DFT results

We ran PBEsol+D3(BJ) on a Cl substitutional on Br (site 2 of 4) in AlBr₄ [P-1] (with 12.5% chlorine) and found that its calculated max. energy gap near E_F is 2.179 eV and its calculated HOMO-LUMO gap is 2.179 eV.
We ran r²SCAN+rVV10 on S substituting for O in α-PbO2 [Pbcn] (1 in 16) and found that its calculated HOMO-LUMO gap is 0.018 eV.
We ran TM on a thin (001)-oriented layer of Sc₃GeS₂ (roughly 11 Å in thickness, a {110} face of the cubic parent, outermost scandium substituted with gallium) and found that its work function is 4.9 eV.
We ran PBEsol on the Ge₂Sb₂SeTe₄ (010) surface [Cm] (5.9 Å thick film) and found that its E_vac − E_CBM is 3.9 eV.